First-principles data

AM05 gives In1 N3 Sc2 in No. 71 (uniaxially strained by +2% along [100]) a computed lowest direct band-gap energy E_dir of 1.549 eV.